First-principles data

SOGGA predicts that As1 Ga2 N2 Sb1 in P3m1 has a heat of formation of 0.18 eV atom⁻¹.
GGA-PBEsol gives Au1 Rh5 in P4/mmm a V/N of 14.1 Å³ per atom.
r2SCAN+D4 predicts that Bi1 Cd1 P1 Si1 in I212121 (+2.4% strain along [010], no Poisson relaxation) has a computed E_g of 0.00 eV.
r²SCAN gives Au1 Br3 Cl1 Rb2 in Amm2 (remark: without LO-TO splitting) a highest-frequency Γ mode without LO–TO splitting of 232 cm^-1.
MS1 predicts that Br6 Lu1 Rb3 in R-3 has a computed E_g of 5.17 eV.
GGA-PBEsol gives Ag1 Ga2 Pt2 Zn2 in R-3m a computed E_g of 0.00 eV.
r2SCAN+SOC predicts that Mg1 N1 Zr3 in Pm-3m (using the MgTi3N cell parameters) has a density of states within about 0.2 eV of the Fermi energy of 0.325 states/eV per atom.
LDA gives Hf1 Pt1 S6 Sn1 in P3m1 (remark: doubtful: it includes the strain energy of another functional's geometry) a heat of formation of -0.91 eV atom⁻¹.